Simulation summary

Task: estimate the r²SCAN+rVV10 result for ilmenite-type MgSnO3 (R-3).
Answer: density-of-states mass of the electrons 0.32 mₑ, electron mass in the lightest direction 0.32 mₑ, electron mass in the heaviest direction 0.34 mₑ, electrons' distance to the next band at their edge 3.30 eV, density-of-states mass of the holes 8.88 mₑ and hole mass in the lightest direction 2.45 mₑ